Q: What does rev-vdW-DF2 give for the reaction Ir(EtCp)(cod)* + O* → Ir(cod)* + cyclo[C(CH2CH3)(O)CHCHCHCH]* on Ir(211) (cod: 1,5-cyclooctadiene) (remark: the saddle is only one stage's, and another may be higher; the barrier may be far too high, as the path may not begin at the reactant's lowest pose; DFT didn't follow the whole path)?
A: The r(Ir···C) of the scissile bond in the transition structure is 2.30 Å, the transition-state C–O distance for the bond being formed is 2.15 Å, the magnitude of the imaginary frequency at the transition state in the rigid-slab approximation is 199 cm⁻¹, the q_Bader(ads) at the TS is -0.75 e and the zero-point energy correction to the forward activation energy is -0.01 eV.